First-principles data

compound, space group, case, functional, remark, result
monoclinic gallia, -, "hafnium atom occupying a gallium lattice site, 1×10²⁰ defects per cm³ on octahedral gallium sites, each of charge +1, ignoring scattering by free electrons and holes", PBEsol (partly with r2SCAN force constants) + T-matrix and Boltzmann transport, the same calculation in r2SCAN missed its lab check on dopants that give free carriers; the defect's scattering is probably a little low; the longest shear waves are probably too slow, average phonon-defect scattering rate at 1 THz due to force-constant changes only 0.11 ns⁻¹
IrO2⁺ + H dissociation pathway of isolated IrO2H⁺, -, -, ωB97M-V//ωB97X-D3(BJ), not checked against measurements, energy of dissociation at 0 K 3.09 eV
ruthenium metal, P63/mmc, Sb solute atom at an Ru lattice site near the I2 SF on (0001), r²SCAN, not checked against measurements; the reference site may not be converged, segregation energy at the site closest to the fault plane (negative = bound) -0.845 eV
hydrogen-terminated Si(001)-2×1 surface, -, "reaction SiH3CH3(g) + H* → SiH2CH3* + H2(g) (exchange with a surface group; the two bonds swap partners) at a surface Ge atom next to Ge, slab area 2.36 nm² per cell", HSE06-D3(BJ)//r2SCAN+rVV10 with a CCSD(T) cluster correction, not checked against measurements, "ΔE_ads of the pre-reaction complex (negative when bound) -0.31 eV; reaction energy from separated reactants to separated products -0.33 eV; energy of the adsorbed products relative to the separated reactants, prior to desorption -0.37 eV; desorption energy of the gaseous byproduct 0.04 eV"
non-crystalline SiCN hydrogenated to 21 at.% H (cell formula Si46N32C26H28), -, "reaction Si-N + H2O → Si-OH + H-N of one molecule with one Si-N bond, at one 1.81 Å bond picked as typical, with the attacked Si bonded to 3 N and 1 C, and the leaving N to 3 Si at angles of 113° and 121° to the bond, with the molecule beside it, before it reacts", r2SCAN+rVV10, the glass is a bond-switching model; other bonds change too, q_Bader(attacked Si) 3.02 e; Bader effective charge of the departing N atom -2.28 e; AIM charge on the oxygen atom from the reactant molecule -1.29 e; QTAIM charge of the transferred H atom 0.60 e
"amorphous mixed oxide of indium, gallium and zinc in the atomic proportions 1:3:2", -, "Zn atom (neighbours O at 1.93, 1.99, 1.99, 2.12 and 2.45 Å; nearest metal Zn at 2.86 Å; 5.49 Å from the defect) at an O vacancy holding one H (charge 0; as H on metal; the missing O was bonded to 1 In and 3 Ga; nearest metals Ga at 1.7 Å, In at 2.2 Å, Ga at 2.3 Å, Ga at 2.4 Å and Ga at 3.0 Å)", r²SCAN, a learned potential made the glass; this form is never the stable one in HSE06, s-orbital spin population in the atom's PAW sphere 0.002 electrons; spin-up minus spin-down p occupancy of the atom's PAW sphere 0.002 electrons; d-projected spin population within the atomic PAW sphere 0.002 electrons
β-trisilicon tetranitride, -, "vacancy–oxygen defect pair (V_N–O_N), Q = 0 e, one N site with CN = 3, d(N–Si) = 1.73 Å, the other with CN = 3, d(N–Si) = 1.73–1.74 Å", r²SCAN, the vacancy's electrons may be shared out unevenly, "N Bader charge (mean of 2 atoms, 3.5 Å from defect centre) -2.31 e; Bader charge of one N atom 3.6 Å from the defect center -2.28 e; N Bader charge (mean of 2 atoms, 4.0 Å from defect centre) -2.31 e; N Bader charge (mean of 2 atoms, 4.2 Å from defect centre) -2.32 e"
molybdenum vacancy in an isolated 2H-phase MoS2 monolayer stretched biaxially by 2%, -, -, HSE, "such sites, shapes and spins missed their lab check", "total spin moment, charge state 0 2 μB; total spin moment, charge state -1 1 μB"
"unsupported ultrathin film of alpha-phase Al2O3 (corundum, R-3c) consisting of 8 cation layers parallel to (0001)", -, "indexing cell 4.8 Å × 4.8 Å × 13.0 Å, HCl uptake of 1 per 20 Å² per side", one-shot HSE06 on r2SCAN+rVV10 orbitals and geometries, this method missed its lab check; sensitive to the arrangement of H; the k-mesh can miss a band edge, IE from the bulk valence band edge (two-face mean) 10.14 eV
gas-phase reaction AlMe2(OtBu) → AlMe2(OH) + Me2C=CH2, -, -, r2SCAN-D4//PBE0-D3(BJ), not checked against measurements, ΔH‡_298K for a single step 231.7 kJ/mol
gas-phase reaction InF3(SMe2) → InF3 + Me2S, -, -, a collision-limit estimate on r2SCAN-D4//PBE0-D3(BJ), not checked against measurements, log10 of the upper limit to the high-pressure-limit rate constant (s⁻¹) at 200 °C 2.9; log10 of the upper limit to the high-pressure-limit rate constant (s⁻¹) at 300 °C 5.4; log10 of the upper limit to the high-pressure-limit rate constant (s⁻¹) at 400 °C 7.2
interstitial of H within the atomic layer of free-standing single-layer InSe, -, -, dielectric-dependent range-separated hybrid r2SCAN, -, favoured charge state q for EF in the middle of the gap 1 e; upper limit of the stable charge-state range 1 e; lower end of the range of stable charges -1 e
interstitial O at the (112)[1-10] symmetric tilt grain boundary in θ-CuAl2, -, A = 0.83 nm² per solute, r²SCAN, not checked against measurements, ground-state-site segregation energy from an interstitial site in bulk CuAl2 (negative if energetically favourable) -0.20 eV
interstitial O2 in a-InGaZnO with In:Ga:Zn = 3:1:1, -, "defect charge 0, O2 in the triplet state, with no O–metal bonding", r²SCAN, a learned potential made the glass, O–O bond length 1.206 Å; highest harmonic frequency from a partial Hessian of the defect atoms only 1576 1/cm; average Bader charge of those O atoms -0.04 e
polar orthorhombic (Pca21) HfO2 with In on 6.25% of the cation sites and compensating vacancies on 1.56% of the O sites, -, "no applied stress, one SQS realization with cell contents Hf30In2O63", LDA, not checked against measurements, cell parameter a 5.184 Å; unit-cell dimension along the b axis 4.987 Å; lattice parameter c 5.017 Å
Si(100)-(2×1) with the dangling bond of every dimer atom saturated by one H, -, "F atom (in FN; bonded to N) of reacted NF3 (split into FN (on Si) and 2 × F (on Si)), adsorbed at a surface density of 0.85 × 10¹⁴ per cm²", r2SCAN on r2SCAN+rVV10 geometries, other products may be lower, ground-state QTAIM charge of F -0.38 e
a-InGaO (In:Ga = 1:2), -, "O atom (bonded to 1 In and 2 Ga at 1.90 to 2.06 Å), defect-free quenched configuration #1", HSE06 on r2SCAN geometries, such values missed their lab check; a learned potential made the glass, ¹⁷O quadrupole coupling constant (C_Q) 5.56 MHz
SiClI3* on Si-terminated TiSi(210) (cell axes b < c < a), -, -, r2SCAN+rVV10//rev-vdW-DF2, "the same calculation in rev-vdW-DF2 missed its lab check; an adsorbate has partly split; some starts fell apart, so it may be short-lived", "ΔE_ads (negative for stable adsorption) -2.14 eV; formation energy ΔEf with respect to gaseous HCl, SiH4, HI and H2 -5.00 eV"
gas-phase dissociative electron attachment e⁻ + SrMe → Sr + CH3⁻, -, -, ωB97M-V//ωB97X-D3(BJ), not checked against measurements, reaction threshold energy from thermochemistry at 0 K 1.28 eV
gas-phase ligand exchange NiCp2 + Al(CH3)3 → Ni(CH3)Cp + Al(CH3)2Cp, -, -, PW6B95-D3(BJ)//ωB97X-D3(BJ), not checked against measurements; one step's saddle wasn't found in DFT, "ΔHTS (T = 298 K, triplet, step 1/2, rel. to separated reactants) 24.1 kJ/mol"
gaseous BCl2(OSiH3), -, name: dichloro(siloxy)borane, ωB97M-V without VV10//ωB97X-D3(BJ), not checked against measurements, mean electronic polarisability at zero frequency 10.5 Å3
amorphous In-Ga-Zn oxide (In:Ga:Zn = 2:1:1), -, "O atom (bonded to 2 In and 1 Zn; 3.76 Å from the defect) at interstitial H (charge -1; as a hydroxyl; nearest metals Ga at 2.3 Å, Zn at 2.5 Å, In at 2.7 Å, In at 2.8 Å and Zn at 2.8 Å)", LAK on r2SCAN geometries, "such values missed their lab check; a learned potential made the glass; it may ionize in a larger cell; metals trap two of the electrons, and in HSE06 such forms are almost never as stable as charge +1; includes a lasting rearrangement of the glass", ¹⁷O quadrupole coupling constant (C_Q) 5.10 MHz
monoclinic ZrO2, P21/c, "interstitial C, charge -1, spin 1/2, about C1 symmetry, nucleus: Zr with 7 O at 2.05 to 2.34 Å and 1 C at 2.47 Å, 2.47 Å from the atom with the most spin", PBEsol on HSE06 geometries, this charge is never the stable one; the isotropic part lacks core polarization, anisotropic component (A∥ − A_iso)/2 of the ⁹¹Zr hyperfine tensor -4.65 MHz
BH* dissociation to B* and H* on the Ni(111) surface, -, -, harmonic transition-state theory on optB88-vdW//rev-vdW-DF2, the same calculation in rev-vdW-DF2 missed its lab check on barriers, log₁₀ of the forward rate constant kf (s⁻¹) at 200 °C 5.0; log₁₀ of the forward rate constant kf (s⁻¹) at 300 °C 6.5; log₁₀ of the forward rate constant kf (s⁻¹) at 400 °C 7.6; log10 of the backward rate constant in site⁻¹ s⁻¹ at 300 °C and unit coverages 10.3